Fluorine at the oxygen position in mazorite (Ba3P2O8) was studied in the study of a defect in HSE06 (on r2SCAN's structures), where its HSE06 donor transition level of the dopant below the conduction-band minimum equals 2.22 eV, its defect acceptor ionization energy EA − EV calculated with HSE06 equals 4.78 eV and its deepest defect level from the nearest band edge (HSE06) equals 2.22 eV.
Si on B's site in RbBO2 (space group R-3c) was studied in the study of a defect in HSE06 (on r2SCAN's structures), where its HSE06 donor transition level of the dopant below the conduction-band minimum equals 2.96 eV, its defect acceptor ionization energy EA − EV calculated with HSE06 equals 4.21 eV and its deepest defect level from the nearest band edge (HSE06) equals 2.76 eV.
Within the study of a defect in HSE06 (on r2SCAN+rVV10's structures), zirconium at the scandium position in ScCl3 (space group P6_3/mmc) is found to have a HSE06 donor transition level of the dopant below the conduction-band minimum of 1.10 eV and a deepest defect level from the nearest band edge (HSE06) of 1.10 eV.
Fluorine at the oxygen position in Be2CaSrO4 (space group Pc) was studied in the study of a defect in HSE06 (with r2SCAN+rVV10's lattice and size correction), where its HSE06 donor transition level of the dopant below the conduction-band minimum equals 0.65 eV, its defect acceptor ionization energy EA − EV calculated with HSE06 equals 5.93 eV and its deepest defect level from the nearest band edge (HSE06) equals 0.65 eV.
Fluorine at the oxygen position in ZrLi4O4 (space group Cmcm) was studied in the study of a defect in HSE06 (with r2SCAN's lattice and size correction), where its HSE06 donor transition level of the dopant below the conduction-band minimum equals 1.32 eV, its defect acceptor ionization energy EA − EV calculated with HSE06 equals 5.47 eV and its deepest defect level from the nearest band edge (HSE06) equals 1.32 eV.
F on O's site in NbO(AsO4) (space group P4/n) was studied in the study of a defect in HSE06 (with r2SCAN's lattice and size correction), where its HSE06 donor transition level of the dopant below the conduction-band minimum equals 1.72 eV, its defect acceptor ionization energy EA − EV calculated with HSE06 equals 3.33 eV and its deepest defect level from the nearest band edge (HSE06) equals 1.72 eV.
Zirconium at the lanthanum position in TaLaO4 (space group I4_1/a) was studied in the study of a defect in HSE06 (with r2SCAN's lattice and size correction), where its HSE06 donor transition level of the dopant below the conduction-band minimum equals 1.48 eV, its defect acceptor ionization energy EA − EV calculated with HSE06 equals 5.76 eV and its deepest defect level from the nearest band edge (HSE06) equals 1.48 eV.
Magnesium at the lithium position in LiSbO3 (space group Pnna) was studied in a hydrogen-like model (on r2SCAN's band mass) (remark: a hydrogen-like estimate), where its HSE06 donor transition level of the dopant below the conduction-band minimum equals 0.04 eV and its deepest defect level from the nearest band edge (HSE06) equals 0.04 eV.